{"formula": "ordered Hf0.5Zr0.5Se2", "sg": "R-3m, #166", "xc": "DFT-r2SCAN", "mass per unit volume [g/cc]": 7.275, "mean nearest-neighbour distance [Å]": 2.668, "cell parameter a [Å]": 4.994, "unit-cell parameter c [Å]": 18.56, "average Se-site bond length (4 nearest neighbors) [Å]": 2.853}
{"formula": "CSiO4", "sg": "P21", "xc": "DFT-PBE", "mass per unit volume [g/cc]": 2.783, "mean nearest-neighbour distance [Å]": 1.459, "cell parameter a [Å]": 4.522, "unit-cell edge length b [Å]": 4.374, "unit-cell parameter c [Å]": 6.281, "β (conventional cell) [deg]": 90.18}
{"formula": "Ge2 S5 Sb2", "sg": "Cm, #8", "xc": "DFT-r2SCAN", "mass per unit volume [g/cc]": 4.071, "mean nearest-neighbour distance [Å]": 2.453, "cell parameter a [Å]": 12.65, "unit-cell edge length b [Å]": 5.482, "unit-cell parameter c [Å]": 8.943, "β (conventional cell) [deg]": 133.8}
{"formula": "ordered K0.5Li0.5TaO3", "sg": "R3, #146", "xc": "DFT-PBEsol", "mass per unit volume [g/cc]": 6.795, "mean nearest-neighbour distance [Å]": 2.018, "cell parameter a [Å]": 5.542, "unit-cell parameter c [Å]": 13.89, "d_avg (Ta site to first-shell neighbours) [Å]": 1.967}
{"formula": "Ti6AgAu intermetallic", "sg": "P4/mmm, #123", "case": "P4/mmm ordered phase, 67% dissimilar pairs", "xc": "DFT-PBE", "mass per unit volume [g/cc]": 7.213, "mean nearest-neighbour distance [Å]": 2.884}
{"formula": "LiHgO (lithium mercury oxide)", "sg": "C2/c, #15", "case": "under an applied pressure of 2.5 GPa", "xc": "DFT-r2SCAN", "mass per unit volume [g/cc]": 8.379, "mean nearest-neighbour distance [Å]": 2.069, "average Hg-site bond length (2 nearest neighbors) [Å]": 2.453}
{"formula": "MgCo2O4", "sg": "Fd-3m", "xc": "DFT-PBE", "mass per unit volume [g/cc]": 5.023, "mean nearest-neighbour distance [Å]": 1.938, "cell parameter a [Å]": 8.170, "average Co-site bond length (6 nearest neighbors) [Å]": 1.932, "experimental value": "a = 8.13 Å (H1_1 (spinel type), diffraction)"}
{"formula": "ZrCr3B2 (zirconium chromium boride)", "sg": "P6/mmm, #191", "xc": "DFT-PBE", "mass per unit volume [g/cc]": 6.480, "mean nearest-neighbour distance [Å]": 2.294, "cell parameter a [Å]": 4.860, "unit-cell parameter c [Å]": 3.367, "average Cr-site bond length (4 nearest neighbors) [Å]": 2.192}